First-principles data

Calculations on a neutral phosphorus-on-gallium antisite defect (P(Ga)) (site 3 of 4) in trigonal InGa4BP6 in No. 156 (48-atom supercell, elemental reference states) with r2SCAN+rVV10 yield a formation enthalpy of 3.07 eV.